First-principles data

Formula & Symmetry & Theory & Magnetization M [μB per atom] \\
\hline
double perovskite Ba$_{2}$ScNbO$_{6}$ & Fm$\bar{3}$m, cubic & r2SCAN & 0.0 \\
Sc4TiCo5 & P4/mmm & r2SCAN & 0.2 \\